First-principles data

Compound & Space group & Functional & Result \\
\hline
Sm$_{3}$Ga & Pm$\bar{3}$m & r²SCAN & mean Bader charge (Sm) 0.62 e; mean Bader charge (Ga) -1.85 e \\
Sc$_{3}$NiIn$_{5}$ & P$\bar{6}$2m & r²SCAN & mean Bader charge (Sc) 1.47 e; mean Bader charge (Ni) -1.01 e; mean Bader charge (In) -0.68 e \\
Sr5Cr3F19 & P1 & r2SCAN+U & mean Bader charge (Sr) 1.75 e; mean Bader charge (Cr) 2.05 e; mean Bader charge (F) -0.78 e \\
Ba5ZnIn2 & Pbam & r²SCAN & mean Bader charge (Ba) 0.95 e; mean Bader charge (Zn) -1.40 e; mean Bader charge (In) -1.67 e \\
AuSn$_{2}$Te & R$\bar{3}$m & r2SCAN+rVV10 & mean Bader charge (Au) -0.85 e; mean Bader charge (Sn) 0.69 e; mean Bader charge (Te) -0.54 e \\
Pt2InTe3 & P-3m1 & r2SCAN+rVV10 & mean Bader charge (Pt) -0.59 e; mean Bader charge (In) 0.70 e; mean Bader charge (Te) 0.16 e \\
Ca$_{2}$H$_{3}$B$_{5}$O$_{11}$ & C2 & r²SCAN & mean Bader charge (Ca) 1.68 e; mean Bader charge (H) 0.60 e; mean Bader charge (B) 2.43 e; mean Bader charge (O) -1.57 e \\
YAuSnTe$_{3}$ & Cmcm & r2SCAN+rVV10 & mean Bader charge (Y) 1.83 e; mean Bader charge (Au) -0.50 e; mean Bader charge (Sn) 0.80 e; mean Bader charge (Te) -0.71 e \\
BaCu$_{3}$Si$_{2}$ & C2/m & r²SCAN & mean Bader charge (Ba) 1.25 e; mean Bader charge (Cu) -0.24 e; mean Bader charge (Si) -0.27 e \\
Sc4CoRh2Ga & R-3m & r²SCAN & mean Bader charge (Sc) 1.52 e; mean Bader charge (Co) -1.12 e; mean Bader charge (Rh) -1.93 e; mean Bader charge (Ga) -1.10 e \\
C$_{15}$H$_{13}$Br$_{4}$NO$_{4}$ & P$\bar{1}$ & r2SCAN+rVV10 & mean Bader charge (C) 0.36 e; mean Bader charge (H) 0.06 e; mean Bader charge (O) -1.17 e; mean Bader charge (N) -1.28 e; mean Bader charge (Br) -0.06 e \\
NaMgInCl$_{6}$ & P$\bar{3}$1c & r2SCAN+rVV10 & mean Bader charge (Na) 0.89 e; mean Bader charge (Mg) 1.74 e; mean Bader charge (In) 1.76 e; mean Bader charge (Cl) -0.73 e \\
Ca$_{3}$PtIn$_{3}$Sn$_{2}$ & P$\bar{6}$2m & r²SCAN & mean Bader charge (Ca) 1.37 e; mean Bader charge (Pt) -1.59 e; mean Bader charge (In) 0.05 e; mean Bader charge (Sn) -1.33 e \\
RuInSn$_{2}$ & Cmcm & r²SCAN & mean Bader charge (Ru) -0.82 e; mean Bader charge (In) 0.46 e; mean Bader charge (Sn) 0.18 e \\
SrMgB$_{2}$O$_{5}$ & P2$_{1}$/c & r²SCAN & mean Bader charge (Sr) 1.67 e; mean Bader charge (Mg) 1.77 e; mean Bader charge (B) 2.41 e; mean Bader charge (O) -1.65 e \\
PdRhTiSe$_{4}$ & Cm & r²SCAN & mean Bader charge (Pd) 0.21 e; mean Bader charge (Rh) 0.24 e; mean Bader charge (Ti) 1.63 e; mean Bader charge (Se) -0.52 e \\
La$_{6}$BiAs$_{5}$ & C2/m & r2SCAN+rVV10 & mean Bader charge (La) 1.66 e; mean Bader charge (Bi) -1.48 e; mean Bader charge (As) -1.69 e \\
CsPa2Cl8 & P-1 & r2SCAN+rVV10 & mean Bader charge (Cs) 0.90 e; mean Bader charge (Pa) 2.36 e; mean Bader charge (Cl) -0.70 e \\
Ca$_{3}$Cr$_{3}$(PO$_{4}$)$_{4}$ & P$\bar{1}$ & r2SCAN+U & mean Bader charge (Ca) 1.68 e; mean Bader charge (Cr) 1.51 e; mean Bader charge (P) 3.87 e; mean Bader charge (O) -1.57 e \\
K4HgBi2 & R-3m & r2SCAN+rVV10 & mean Bader charge (K) 0.75 e; mean Bader charge (Hg) -0.53 e; mean Bader charge (Bi) -1.24 e \\
AgZn$_{2}$Ga$_{4}$ & P1 & r²SCAN & mean Bader charge (Ag) -0.29 e; mean Bader charge (Zn) 0.02 e; mean Bader charge (Ga) 0.06 e \\
V6PdAs & Pm-3 & r²SCAN & mean Bader charge (V) 0.56 e; mean Bader charge (Pd) -1.83 e; mean Bader charge (As) -1.52 e \\
WMnRh2 & P4/mmm & r²SCAN & mean Bader charge (W) 0.74 e; mean Bader charge (Mn) 0.66 e; mean Bader charge (Rh) -0.70 e \\
MnGe$_{2}$ & C2/m & r²SCAN & mean Bader charge (Mn) 0.40 e; mean Bader charge (Ge) -0.20 e \\
LaCuO$_{3}$ & Pnma & r²SCAN & mean Bader charge (La) 2.17 e; mean Bader charge (Cu) 1.41 e; mean Bader charge (O) -1.19 e \\
Mg$_{3}$VCl$_{8}$ & R$\bar{3}$m & r2SCAN+U+rVV10 & mean Bader charge (Mg) 1.74 e; mean Bader charge (V) 1.44 e; mean Bader charge (Cl) -0.83 e \\
Na2PbPuSe4 & P2/m & r2SCAN+rVV10 & mean Bader charge (Na) 0.86 e; mean Bader charge (Pb) 0.95 e; mean Bader charge (Pu) 1.82 e; mean Bader charge (Se) -1.12 e \\
CaRuGa4 & Pmma & r²SCAN & mean Bader charge (Ca) 1.36 e; mean Bader charge (Ru) -1.04 e; mean Bader charge (Ga) -0.08 e \\
zirconium tungstate & P2$_{1}$3 & r²SCAN & mean Bader charge (Zr) 2.80 e; mean Bader charge (W) 3.03 e; mean Bader charge (O) -1.11 e \\
FrIrCl$_{6}$ & R$\bar{3}$m & r2SCAN+rVV10 & mean Bader charge (Fr) 0.91 e; mean Bader charge (Ir) 1.39 e; mean Bader charge (Cl) -0.38 e \\
La$_{3}$Ag$_{2}$In$_{9}$ & Immm & r²SCAN & mean Bader charge (La) 1.38 e; mean Bader charge (Ag) -0.56 e; mean Bader charge (In) -0.34 e \\
TiRh3 & Pm-3m & r²SCAN & mean Bader charge (Ti) 1.56 e; mean Bader charge (Rh) -0.52 e \\